When B2 Fe1 Ta2 in Cmmm is calculated with r2SCAN, the reflectivity at 450 nm is 48 %, the reflectivity at 550 nm is 51 %, the reflectivity at 633 nm is 53 % and the reflectivity at 650 nm is 53 %. We ran r2SCAN on Er2FeSi2 in C2/m and found that its reflectivity at 450 nm is 43 %, its reflectivity at 550 nm is 46 %, its reflectivity at 633 nm is 50 % and its reflectivity at 650 nm is 50 %.